SiPh(OMe)3 adsorbed on amorphous Al2O3 with 7.2 OH per nm², undissociated, 0.45 molecules/nm² by r2SCAN+rVV10 (remark: not checked against measurements; one small patch, and a learned potential made the glass; the surface is metastable, as it has a lower form) => E_ads (negative for stable adsorption) -1.67 eV
gaseous Zn(nBu)⁺, singlet, cation of: butylzinc by ωB97X-D3(BJ) => Hirshfeld charge on Zn 0.73 e, Hirshfeld charge on the butyl ligand 0.27 e
polar orthorhombic (Pca21) Hf0.5Zr0.5O2 with Al on 6.25% of the cation sites and compensating vacancies on 1.56% of the O sites, (111) film at -1% biaxial strain, one quasi-random Hf15Zr15Al2O63 cell, uniform polarization reversal through the tetragonal structure by r2SCAN+rVV10 (remark: this method missed its lab check; the tetragonal structure is distorted; real films switch at far lower fields) => intrinsic coercive field for forward switching, from the steepest slope of the energy path 13.1 MV/cm, backward-switching intrinsic E_c, from the steepest gradient of the energy–polarization path 4.7 MV/cm
gas-phase dissociative electron attachment e⁻ + Fe(CO)4(NCMe) → Fe(CO)4⁻ + MeCN, NCMe: acetonitrile by PBE0-D3(BJ)//ωB97X-D3(BJ) (remark: not checked against measurements; the double hybrid and the other functionals disagree) => thermodynamic threshold energy at 0 K -1.25 eV
the gas-phase dissociation TiF4(PH3)⁺ (in loosely held pieces) → TiF4 + PH3⁺ by ωB97M-V//ωB97X-D3(BJ) (remark: not checked against measurements) => dissociation energy (T = 0 K) 0.36 eV
indium gallium zinc oxide (No. 10), defect pair of a Ga-on-Zn antisite defect and the O self-interstitial (Ga_{Zn}–Oᵢ), Ga and Zn ordered in rows, charge 0, spin 1/2, about C1 symmetry, nucleus: O with 2 Ga at 1.81 to 1.91 Å and 1 Zn at 2.13 Å, 2.09 Å from the atom with the most spin by HSE (remark: this charge is never the stable one) => principal component of A(¹⁷O) with the smallest absolute value -23.5 MHz, intermediate-magnitude principal value of the ¹⁷O hyperfine tensor -23.7 MHz, principal component of A(¹⁷O) with the largest absolute value -218 MHz, core-polarisation term of the isotropic ¹⁷O HFCC 55.4 MHz
interstitial H in a stack of amorphous HfO2 between TiN(001) electrodes, 3.2 Å inside the electrode from interface 1, 8.6×10¹³ per cm² by LAK (remark: one site in one model; not checked against measurements) => defect formation energy, E_F set by the metal electrode, μ from the total energy of the H₂ molecule 2.44 eV
Si(CH₃)(OC(CH₃)(CHC(CH₃)(O)))* on Ir(111) by rev-vdW-DF2 => net charge of the adsorbed species by Bader analysis 0.56 e, work-function difference between the surface with and without the adsorbate, one adsorbate per 1.03 nm² -1.30 eV, highest adsorbate normal-mode frequency (harmonic approximation) 3058 1/cm
gas-phase dissociation GaMe2(PH3) → GaMe2 + PH3 by PBE0-D3(BJ)//ωB97X-D3(BJ) (remark: not checked against measurements) => ΔE_diss(0 K) 0.36 eV
one added water molecule (whole or as two hydroxyls) in amorphous In-Ga oxide (In:Ga = 3:1), at a site beside a void where it rests at charge 0 as two hydroxyls, with O bonded to Ga at 1.97 Å, In at 2.23 Å, In at 2.63 Å, and O bonded to Ga at 1.91 Å, In at 2.28 Å, Fermi level at the conduction band minimum, against water vapour by r²SCAN (remark: a learned potential made the glass; not checked against measurements, and a related check on crystals missed; without dispersion; one site in one model) => defect formation energy, q = 0 -1.15 eV
EBCHDRu/N₂H₄ thermal ALD process for Ru on Ru(101̄5), doses: 10 Pa for 2 s then 100 Pa for 10 s, with 5 s purges, PhEt: ethylbenzene, chd: 1,3-cyclohexadiene by a mean-field microkinetic model on rev-vdW-DF2 (worse than guessing on published processes) (remark: this model missed its lab check; every site acts as a step edge in the model; the precursor already loosens a ligand as it lands; the model has no sink for the precursor's carbon, so any that stays limits growth; self-limited growth, with solid C favoured; growth that counts as self-limited may still rise with the dose) => net areal density of Ru atoms added per cycle at 200 °C 7.4 atoms/nm²
Ni2Zn11 (I-43m) by optB88-vdW//rev-vdW-DF2 (remark: not checked against measurements) => formation energy -0.1 eV atom⁻¹
non-crystalline In–Ga–Zn oxide with [In]:[Ga]:[Zn] = 2:3:1, In atom (bonded to 6 O; 2.69 Å from the defect) at interstitial H (charge +1; as a hydroxyl; nearest metals In at 2.7 Å, In at 2.8 Å, In at 2.9 Å, In at 2.9 Å and In at 3.0 Å) by LAK on r2SCAN geometries (remark: such values missed their lab check, which had only other elements; a learned potential made the glass) => QCC C_Q for In-115 -149 MHz
6.25 cat% Y-doped t-HfO₂ (P42/nmc) with charge-compensating vacancies on 1.56% of the oxygen sites and dopants filling, one after another, neighboring cation layers normal to the polar-phase b axis, fully relaxed Hf₃₀Y₂O₆₃ supercell by DFT-LDA (remark: the tetragonal cell is distorted, and is tetragonal only on average) => shortest cell edge in the pseudocubic setting 5.026 Å, intermediate pseudocubic lattice constant 5.037 Å, longest pseudocubic lattice constant 5.093 Å
diamond cubic elemental silicon (No. 227), interstitial Nb (Nbᵢ), q = 0, S = 1/2, approximately C_3v symmetry by r2SCAN on HSE06 geometries (remark: sensitive to the k-mesh) => total spin population on the Nb atoms 0.37 electrons, total spin population on the Si atoms 0.63 electrons
uncovered (110) face of molybdenum, Cl atom (bonded to 3 Mo of the surface; one of 2 alike) of the adsorbed product of the step MoO2Cl* → MoO2* + Cl* (earlier: MoO2Cl2 dissociates at its bond to Cl), at a coverage of 0.89/nm² by RPBE ΔSCF on r2SCAN+rVV10 geometries (remark: its lab check passed, but had no case like this; the product may have lower forms) => Cl 2p3/2 BE (vs. E_F, one-point calibration to experiment) 199.45 eV
3-layer stack of WSi2N4 in AbBcBbA BcCaCcB CbBaBbC stacking, stacking listed bottom to top, anions in uppercase by HSE06-D3(BJ) on r2SCAN+rVV10 geometries (remark: not checked against measurements) => potential step (top vacuum minus bottom vacuum) 128.9 mV, out-of-plane 2D polarisation (positive upwards) 1.141 pC/m
β-trisilicon tetranitride (No. 176), As incorporated on the Si sublattice (AsSi), N↑ − N↓ equivalent to 0 μB at q = -1 and 1 μB at q = -2 by r2SCAN + one-dimensional multiphonon theory with HSE06 coupling (remark: it has rearranged away from the named sites; one charge is never the lowest (negative U); the carrier changes its orbital on the way; from an extrapolated curve; depends on where the coupling is taken; such values missed their lab check badly, and real capture can be far faster) => direct nonradiative multiphonon electron capture cross section at room temperature, initial charge state -1 7e-20 cm²
gas-phase reaction ZrCl4(NCMe) → ZrCl4 + MeCN, NCMe: acetonitrile by a collision-limit estimate on r2SCAN-D4//PBE0-D3(BJ) (remark: not checked against measurements) => log10 of an upper bound on the high-pressure rate constant in s⁻¹ at 200 °C 9.7, log10 of an upper bound on the high-pressure rate constant in s⁻¹ at 300 °C 11.0, log10 of an upper bound on the high-pressure rate constant in s⁻¹ at 400 °C 11.9
gaseous TiCl2(StBu), name: (tert-butanethiolato)dichlorotitanium by ωB97M-V//ωB97X-D3(BJ) (remark: not checked against measurements) => EA_adiab 1.88 eV
α-quartz SiO2 (P3221), Ge on Si's site next to interstitial O, charge +2, C1 symmetry, local vibrational mode: the only one, mainly a stretch of O-O by RPBE at r2SCAN's lattice (remark: its lab check passed, but had no case like this) => ν_harm 1376 1/cm
a-InZnO (In:Zn = 1:3), Zn atom (neighbours O at 1.93, 2.01, 2.03 and 2.07 Å; H at 2.02 Å; nearest metal Zn at 2.86 Å; 2.02 Å from the defect) at interstitial H (charge 0; as H on metal; nearest metals Zn at 1.7 Å, Zn at 2.0 Å, Zn at 2.0 Å, Zn at 2.7 Å and Zn at 3.1 Å) by r²SCAN (remark: a learned potential made the glass; the structure isn't a minimum in HSE06; this form is never the stable one in HSE06) => s-orbital spin population in the atom's PAW sphere -0.005 electrons, l = 1 projected spin population in the atom's PAW augmentation sphere -0.003 electrons, local d spin magnetization in the PAW sphere 0.018 electrons
porous low-k organosilicate glass (SiCOH) with two methyl groups per three Si atoms (simulated as Si₂₇C₁₈O₄₅H₅₄), reaction Si-O + NH3 → Si-NH2 + H-O of one molecule with one Si-O bond, for one reaction site picked to give a low-energy product, where O joining 2 Si at 138° is displaced from Si bonded to 3 O and 1 C, breaking a 1.63 Å bond by transition-state theory on r2SCAN+rVV10 (remark: not checked against measurements; the glass is a bond-switching model; no tunnelling or back reaction) => log₁₀ A (pre-exponential factor A in s⁻¹, with zero-point correction, 25 °C) 11.0, common logarithm of the rate constant in s⁻¹ at T = 400 °C, given a molecule neighboring the bond -1.9, log₁₀ k_eff (effective rate per bond in s⁻¹, equilibrium with 1 bar gas, 400 °C) -4.7, log₁₀ A (pre-exponential factor A in s⁻¹, with zero-point correction, 400 °C) 10.8, common logarithm of the rate constant in s⁻¹ at T = 900 °C, given a molecule neighboring the bond 3.4, log₁₀ k_eff (effective rate per bond in s⁻¹, equilibrium with 1 bar gas, 900 °C) -0.1
gaseous Hf(MeCp)2, name: bis(methylcyclopentadienyl)hafnium by B2GP-PLYP-D3(BJ)//ωB97X-D3(BJ) (remark: not checked against measurements; more diffuse functions might bind the anion more) => VDE of the anion 0.17 eV